Computed values

[r²SCAN+U] Ca4 Mn1 O5 (C2/m): maximum on-site magnetic moment = 4.31 μ_B, μ0M = 0.00 T, magnetic energy difference ΔE = E_other − EFM (lowest-energy other order) = -5 meV per magnetic atom